Task: estimate the r2SCANh result for Ga<sub>24</sub>ZrSi<sub>5</sub>O<sub>48</sub> (P2/m).
Answer: heat of formation -2.3 eV per atom

Task: estimate the derived from HSE06, and from the study of doping limits (r2SCAN, against HSE06's band edges) result for MgCdZn<sub>2</sub>Te<sub>4</sub> (I-4).
Answer: Fermi energy range ΔE<sub>F</sub> between the two doping limits 2.26 eV

Task: estimate the r2SCAN+D4 result for LiAgCl<sub>4</sub> (C2/c).
Answer: magnetic moment per atom 0.0 μ_B/atom

Task: estimate the DFT-r2SCAN result for Rh<sub>2</sub>Pd<sub>3</sub> (0001) (R-3m).
Answer: meta-GGA (r2SCAN) adsorption energy for *H -0.57 eV, meta-GGA (r2SCAN) adsorption energy for *S -1.557 eV and difference in adsorption energies (H minus S) at the r²SCAN level 0.98 eV

Q: What does the study of a defect (r2SCAN+rVV10, against HSE06's band edges) give for a substitutional lithium impurity at the cadmium site in CdBeTe<sub>2</sub> (Pna2<sub>1</sub>)?
A: The ΔE<sub>f</sub> of the defect at midgap under optimal growth conditions for its formation is -0.43 eV.

Q: What does DFT-r2SCAN give for NdBi2TiNbO9 (P21)?
A: The crystallographic density D<sub>x</sub> is 7.55 g/cc and the energy above the convex hull of competing phases is -5 meV per atom.

Q: What does DFT-r2SCAN give for the (130) surface of La3Cu3In (Cmcm) (remark: on (130), C next to La, H to Cu and La)?
A: The energy barrier for CH<sub>4</sub> dissociation from the molecularly adsorbed state (r²SCAN) is 0.83 eV, the r2SCAN activation energy for CH<sub>4</sub> dissociation from the gas phase is 0.613 eV, the energy of dissociatively adsorbed CH<sub>4</sub> with adjacent fragments, using the r²SCAN functional is -0.59 eV and the E<sub>TS</sub> for CH<sub>4</sub> dissociation in r2SCAN is 0.61 eV.

Task: estimate the DFT-r2SCAN result for L21 ScNi<sub>2</sub>Sn.
Answer: crystallographic density D<sub>x</sub> 7.80 g/cc, energy above the convex hull of competing phases 5 meV per atom, atomisation energy per atom 4.68 eV per atom and D(E<sub>F</sub>) 0.57 per eV per atom

Q: What does r2SCAN+rVV10 give for MnB<sub>12</sub>S<sub>11</sub>O<sub>54</sub> (P1) (remark: the magnetic order is undecided)?
A: The magnetic moment per atom is 0.0 μ_B/atom.

Task: estimate the DFT-r2SCAN result for ZrTi<sub>5</sub>C<sub>3</sub> (C2/m).
Answer: heat of formation -0.7 eV per atom

Task: estimate the DFT-r2SCAN result for Ti<sub>3</sub>N (R-3c).
Answer: heat of formation -1.1 eV per atom

Q: What does r2SCANh give for Ba<sub>16</sub>SbP<sub>7</sub>O<sub>24</sub>N<sub>8</sub> (Cm)?
A: The magnetic moment per atom is 0.0 μ_B/atom.

Task: estimate the DFT-HSE06 result for Bi3ScO6 (R-3) (remark: without LO-TO splitting).
Answer: highest phonon wavenumber at q = 0 (without LO–TO splitting) 648 1/cm

Task: estimate the DFT-r2SCAN result for RbGd<sub>2</sub>CuSe<sub>4</sub> (Cmcm).
Answer: incompressibility 48 GPa

Task: estimate the r2SCAN+U result for MgNiO<sub>2</sub> (P4/mmm).
Answer: magnetic moment per atom 0.0 μ_B/atom

Q: What does r2SCAN+rVV10 give for La<sub>2</sub>RhSi (Amm2)?
A: The volume is 25 A^3/atom.

Task: estimate the the study of a defect (r2SCAN, against HSE06's band edges) result for an iron interstitial defect in cubic Zr<sub>3</sub>N<sub>4</sub>.
Answer: ΔE<sub>f</sub> of the defect at midgap under optimal growth conditions for its formation 5.58 eV and formation energy of the interstitial with the Fermi level at midgap, referenced to the pure element 5.28 eV

Q: What does DFT-r2SCAN give for CaGe<sub>3</sub>O<sub>4</sub> (P-62c)?
A: The crystallographic density D<sub>x</sub> is 4.57 g/cc, the energy above the convex hull of competing phases is 151 meV per atom and the atomisation energy per atom is 4.92 eV per atom.

Q: What does HSE06, as a correction to r2SCAN give for hexagonal perovskite Ba<sub>5</sub>Ta<sub>4</sub>O<sub>15</sub> (0001)?
A: The electron affinity (EA) from the HSE06 hybrid functional is 1.27 eV and the HSE06 ionization potential of the most stable surface is 5.91 eV.

Task: estimate the HSE06 with spin-orbit coupling result for Mg3SbN (Pm-3m).
Answer: HSE06 k-linear spin-splitting coefficient at the CBM 0.00 eV Å, HSE06 Rashba fraction of the CBM spin texture 0.00 %, valley splitting energy at the top of the valence band with the HSE06 hybrid functional 0.000 meV and direct–fundamental bandgap difference ΔE<sub>g</sub> in HSE06 with SOC 0.15 eV

Q: What does DFT-r2SCAN give for Pt<sub>2</sub>In<sub>3</sub> (P-3m1)?
A: The crystallographic density D<sub>x</sub> is 12.12 g/cc, the energy above the convex hull of competing phases is 14 meV per atom, the atomisation energy per atom is 4.30 eV per atom and the D(E<sub>F</sub>) is 0.21 per eV per atom.

Q: What does DFT-r2SCAN give for Ca<sub>2</sub>Cu<sub>12</sub>Zn<sub>5</sub> (R-3m)?
A: The crystallographic density D<sub>x</sub> is 7.24 g/cc, the energy above the convex hull of competing phases is 28 meV per atom, the atomisation energy per atom is 3.18 eV per atom and the D(E<sub>F</sub>) is 0.35 per eV per atom.

Task: estimate the r2SCAN+rVV10 result for Al<sub>4</sub>GeSb<sub>2</sub>Se (I-42m).
Answer: heat of formation -0.3 eV per atom

Task: estimate the DFT-r2SCAN result for V<sub>16</sub>Se<sub>15</sub>S (Fmm2).
Answer: heat of formation -1.1 eV per atom

Task: estimate the G0W0 from r2SCAN (with r2SCAN's spin-orbit coupling added) result for Na<sub>2</sub>SnO<sub>2</sub> (P-1).
Answer: calculated G0W0+SOC direct band gap 3.01 eV and calculated G0W0+SOC direct–fundamental gap difference 0.13 eV

Task: estimate the r2SCAN+rVV10 result for Mg<sub>24</sub>Zn<sub>7</sub>TiTe<sub>32</sub> (P-43m).
Answer: heat of formation -0.9 eV per atom

Q: What does DFT-r2SCAN give for Fe<sub>4</sub>Co<sub>8</sub>Ga<sub>3</sub>Si (Pm-3m)?
A: The max. atomic moment is 3.01 μ_B, the saturation magnetic polarisation J<sub>s</sub> is 1.36 T, the absolute DOS spin polarization at E<sub>F</sub> is 65 % and the energy of the lowest non-ferromagnetic order relative to the ferromagnetic state is 126 meV per magnetic atom.

Q: What does HSE06+D3 give for AgCuZnGeTe<sub>4</sub> (I-4)?
A: The volume is 28 A^3/atom.

Q: What does r2SCAN+rVV10 give for CsDyS2 (P63/mmc)?
A: The volume is 28 A^3/atom.

Task: estimate the r2SCAN+rVV10 result for Zn<sub>2</sub>InBi<sub>5</sub> (20-1) (Cm) (remark: perhaps lowered by a distortion).
Answer: specific surface energy 0.5 J/m2

Q: What does rev-vdW-DF2 give for BiTe<sub>2</sub> (C2/m)?
A: The heat of formation is -0.1 eV per atom.

Q: What does DFT-r2SCAN give for Sr3Pd4Sb4 (Immm)?
A: The magnetic moment per atom is 0.0 μ_B/atom.